DFT results

BeAlSnP₃ [Imm2, #44]
functional: r2SCAN meta-GGA
magnetic moment per atom: 0.0 μB/atom

ScNb3O [P4/mmm]
functional: DFT (PBEsol)
magnetic moment per atom: 0.0 μB/atom

AlSi4As [P3m1]
functional: r2SCAN+rVV10
magnetic moment per atom: 0.0 μB/atom

Cs₂MgCl₄ [Pnma, #62]
functional: r2SCAN meta-GGA
magnetic moment per atom: 0.0 μB/atom

Li2PtGe3 [P63/mmc]
functional: r2SCAN meta-GGA
magnetic moment per atom: 0.0 μB/atom

Be₃SiAs₂Se₂ [Pmc2₁, #26]
functional: r2SCAN meta-GGA
magnetic moment per atom: 0.0 μB/atom

AuGe [Cmmm, #65]
functional: r2SCAN meta-GGA
magnetic moment per atom: 0.0 μB/atom

La₄O₄TeSe [Cmmm, #65]
functional: r2SCAN+rVV10
magnetic moment per atom: 0.0 μB/atom